| Compound | System | Theory | Result |
|---|---|---|---|
| t-HfO2 | nickel-on-hafnium substitution (Ni_Hf) | HSE06 | d_min(Ni–O), q = +6 1.80 angstrom; off-center displacement of Ni (charge state +6) 0.58 angstrom; d_min(Ni–O), q = +5 1.80 angstrom; off-center displacement of Ni (charge state +5) 0.51 angstrom; d_min(Ni–O), q = +4 1.78 angstrom; off-center displacement of Ni (charge state +4) 0.43 angstrom |
| bixbyite O3Sc2 | nickel at an interstitial site (Ni_i) | DD-RSH-CAM | d_min(Ni–O), q = +4 1.92 angstrom; d_min(Ni–O), q = +3 1.92 angstrom; d_min(Ni–O), q = +2 2.07 angstrom; d_min(Ni–O), q = +1 2.11 angstrom; d_min(Ni–O), q = 0 1.88 angstrom |